Computed values

A substitutional O impurity at the As site (OAs) in ordered ZnGeAs<sub>0.5</sub>P<sub>1.5</sub> (C2, monoclinic) (in the growth that favours it most) was studied in r2SCAN with HSE06 band edges (remark: further charges may be stable), where its formation energy with Fermi level in mid gap equals 2.00 eV.

Within r2SCAN with HSE06 band edges, interstitial O (O<sub>i</sub>) in Wadsley–Roth Nb<sub>9</sub>O<sub>21</sub>(PO<sub>4</sub>) (I-4, tetragonal) (remark: By its imaginary polar vibration the perfect crystal would distort at 0 K, and these numbers are for the undistorted form) is found to have a unpaired electrons (charge +2) of 0.00, a unpaired electrons (charge +1) of 1, a unpaired electrons (charge 0) of 0.00 and a unpaired electrons (charge -2) of 0.00.

Within r2SCAN+rVV10 with HSE06 band edges, LaMg<sub>3</sub>Bi<sub>3</sub> (R-3, rhombohedral) is found to have a p type limit above valence band of 0.19 eV and a n type limit below conduction band of -0.06 eV.

Fe<sub>6</sub>GaSi(101) (P4/mmm, tetragonal) (2 Fe termination above 2 Fe and GaSi and, on the other side, 2 Fe termination above GaSi) was studied in r2SCAN, where its mean surface energy equals 2.32 J/m² and its mean tensile surface stress averaged over directions equals 1.2 N/m.